## amorphous SiO2 slab bearing 4.1 OH per square nanometer of surface, band of the O-H stretch of OH bonded to Si (one mode per cell) at the reacting site before the step (O)2Hf(NEtMe)2* + H2O → (O)2Hf(NEtMe)(OH)* + HNEtMe (earlier: Hf(NEtMe)4 binds at O-H and loses NEtMe as HNEtMe, then the grafted group loses NEtMe as HNEtMe to another O-H), A_cell = 1.5 nm²
rev-vdW-DF2 results
remark: such values missed their lab check in r2SCAN+rVV10; one small patch, and a learned potential made the glass
harmonic wavenumber: 3700 cm-1